Computed values

Formula, Symmetry, Case, Functional, Enthalpy relative to the Cmcm structure [meV/atom]
rubidium hydrogen sulfide, Cmc2_1, under 3 GPa, PET-OMat-S (machine-learned potential), 2.110